Task: estimate the r2SCAN meta-GGA result for Rb2LaSbSe4 (Cm, #8).
Answer: ΔH_f -1.42 eV per atom

Q: What does DFT (PBE) give for TiS (R-3m, #166)?
A: The modulus of rigidity is 78 GPa and the Young's modulus (Y) is 194 GPa.

Task: estimate the r2SCAN meta-GGA result for corderoite (Hg3S2Cl2) (I213, #199).
Answer: bulk modulus K 27 GPa

Task: estimate the r2SCAN meta-GGA result for beta-Fe2O(PO4).
Answer: ΔH_f -2.00 eV per atom

Q: What does r2SCAN meta-GGA give for Li2TiO3 (Immm, #71)?
A: The modulus of rigidity is 98.6 GPa and the Young's modulus (Y) is 239 GPa.

Q: What does DFT (PBE) give for CrZrOF5 (Cmcm, #63)?
A: The crystallographic density D_x is 3.25 g/cm3, the decomposition energy (negative if stable) is 113 meV per atom and the crystal binding energy relative to isolated atoms is 5.46 eV per atom.

Q: What does r2SCAN meta-GGA give for ReCN (P63mc, #186)?
A: The mean atomic volume is 9.3 A^3/atom.

Task: estimate the r2SCAN+rVV10 result for CsOsTeO6 (P-4m2, #115).
Answer: mean atomic volume 14.6 A^3/atom